Mg-Pt-In compound MgPt2In (I4/mmm), (100) surface plane, 4.2 Å thick film; r2SCAN+rVV10 (remark: doubtful); electronic density of states near the Fermi level (within about 0.2 eV) 0.382 states/eV per atom
scandium indium selenide Sc2InSe (R-3m), (11-20) surface plane, 7.3 Å thick film; PBEsol; electronic density of states near the Fermi level (within about 0.2 eV) 0.836 states/eV per atom
CrB-type HfAl, (110) surface plane, 6.2 Å thick film; vdW-DF-cx; electronic density of states near the Fermi level (within about 0.2 eV) 1.243 states/eV per atom
Ru-Ni-Al compound RuNi4Al5 (P4/mmm), (110) surface plane, 6.2 Å thick film; GAM; electronic density of states near the Fermi level (within about 0.2 eV) 0.566 states/eV per atom